Calculated properties

SrSc2Pt2 (space group I4/mmm) was studied in r²SCAN, where its shear modulus equals 25.0 GPa, its Young's modulus equals 68.3 GPa, its Poisson ratio equals 0.36, its density equals 8.09 g/cm³, its hydrostatic bulk modulus equals 84.1 GPa and its universal anisotropy index equals 0.21.
Within r²SCAN, monoclinic RbYHgO₃ (space group P2₁/m) is found to have a hole mass (at 5° from the normal to the ab plane) of 2.3 m_e, a hole mass (along b) of 3.6 m_e and a hole mass (at 5° from a) of 10 m_e.